DFT results

1. monoclinic Y2MgCo2 (C2/c, monoclinic): r²SCAN V_zz at the Co nucleus -1.75 ×10²¹ V/m², (V_xx − V_yy)/V_zz at the Co site 0.69, Co quadrupolar coupling magnitude 17.8 MHz, maximum cobalt nuclear quadrupole resonance (NQR) frequency 3.61 MHz
2. zinc-blende chromium nitride: r²SCAN ΔH_f -0.67 eV atom⁻¹; vs observed: CrN (Fm-3m): formation enthalpy -123 kJ/mol (298 K)
3. triclinic C18H28MnN6O2S2 (P-1, triclinic): r²SCAN+rVV10 net magnetic moment μ 0.09 μB/atom
4. monoclinic ordered Mg0.5Hg0.5O (C2/c, monoclinic): r²SCAN shifted to the HSE06 gap b-axis refractive index at 589 nm 2.08, refractive index along the c axis at 589 nm 2.24, index of refraction for 589 nm light polarized perpendicular to the bc-plane 2.50
5. Ti2Pt2Cu2ZnAl (P-4m2): r²SCAN Ti 3d partial density of states at the Fermi level per eV per Ti atom 1.68, Pt 5d partial density of states at the Fermi level per eV per Pt atom 0.22, Cu 3d partial density of states at the Fermi level per eV per Cu atom 0.28, Zn 3d partial density of states at the Fermi level per eV per Zn atom 0.009, Al 3p partial density of states at the Fermi level per eV per Al atom 0.36
6. RbTlNiCl6 (P312): r²SCAN+U+rVV10 avg. Bader vol. (Rb) 28.5 Å^3, avg. Bader vol. (Tl) 17.7 Å^3, avg. Bader vol. (Ni) 10.2 Å^3, avg. Bader vol. (Cl) 31.0 Å^3
7. orthorhombic YPdGa4 (Cmcm, orthorhombic): r²SCAN CIELAB lightness L* 84, a* 0.00, b* 1, C* 1
8. tetragonal NaInPb (P4/nmm, tetragonal): r²SCAN shortest In–Pb bond length 3.11 Å, shortest Na–Pb bond length 3.29 Å